rhombohedral GaAlPAs in R3m by PET-OMAD-S (machine-learned potential) -> V/N 21.5 A^3/atom
orthorhombic Fe3Pt4Ni5 in Pmmm, ε_[001] = +1.2%, uniaxial by MACE-MPA-0 (machine-learned potential) -> V/N 13.0 A^3/atom
TaW in Cmmm by LDA -> V/N 16.1 A^3/atom
trigonal HfSnSSe3 in P3m1, biaxially strained by +2% in the (0001) plane by MACE-MPA-0+D3(BJ) (machine-learned potential) -> V/N 25.6 A^3/atom
hexagonal TiSiC2 in P6_3mc by PBEsol -> V/N 11.6 A^3/atom
monoclinic ZrSnSe4 in P2/m, biaxially strained by +1.5% in the (100) plane by LDA -> V/N 24.6 A^3/atom
tetragonal ordered MnSe0.25Te0.75 in P4mm, biaxially strained by -1% in the (001) plane by rev-vdW-DF2 -> V/N 24.6 A^3/atom
rhombohedral ReNiPt4Ga2 in R-3m by PET-OMat-S (machine-learned potential) -> V/N 15.0 A^3/atom